First-principles data

| crystal | symmetry | functional | E_f [eV per atom] |
|---|---|---|---|
| Sc4Nb2Al3C3 | C2/c | DFT (r2SCAN) | -0.61 |
| monoclinic AgAu₈Ge₂ | C2/m, #12 | DFT (r2SCAN) | 0.07 |
| C12H10F13IN2S | P-1 | r2SCAN+rVV10 | -0.83 |
| triclinic Fe₄As₅O₁₃ | P1̄, #2 | r2SCAN+U | -1.50 |
| monoclinic Fe₂Co₂Ni₅ | C2/m, #12 | DFT (r2SCAN) | -0.05 |
| monoclinic Na₂NiMn₂O₆ | C2/m, #12 | r2SCAN+U | -1.86 |
| Ni3As2Se2 | C2/m | DFT (r2SCAN) | -0.28 |
| rhombohedral Sr₂PdSi | R3m, #160 | r2SCAN+rVV10 | -0.59 |
| trigonal RbK₂LuV₂O₈ | P3̄m1, #164 | DFT (r2SCAN) | -2.81 |
| tetragonal RbAuO | I4/mmm, #139 | DFT (r2SCAN) | -0.94 |
| orthorhombic ZrRhGa₄ | Cmcm, #63 | DFT (r2SCAN) | -0.53 |
| triclinic C₁₈H₁₆Cl₂ | P1̄, #2 | r2SCAN+rVV10 | -0.04 |
| Hf5Au3 | P4/mmm | DFT (r2SCAN) | -0.45 |
| tetragonal SrYNiO₄ | I4mm, #107 | r2SCAN+U | -2.65 |
| monoclinic KLi₃Cu₄F₁₂ | C2/m, #12 | DFT (r2SCAN) | -2.34 |
| monoclinic ZnMn₃(P₂O₇)₂ | P2₁/c, #14 | r2SCAN+U | -2.35 |